Calculated properties

compound & system & method & remark & passivation reaction energy (negative if exothermic) exchanging atoms with orthorhombic S8 and grey As (Fermi level at mid-gap of GaAs) [eV] \\
\hline
As dangling bond (backed by two Ga and one As) with S in place of the As near the interface of Al2O3 on As-terminated GaAs(001) & interface 2: GaAs(001)/Al₂O₃, lower GaAs face, As termination, 1.2 Å into GaAs & HISS & one site in one model; not checked against measurements & -0.17 \\